## LiHfPd2 (space group I4/mmm)
r²SCAN results
V/N: 15.7 Å³ per atom

## La<sub>2</sub>InGe<sub>2</sub> (space group P4/mbm, tetragonal)
r²SCAN+rVV10 results
V/N: 26.1 Å³ per atom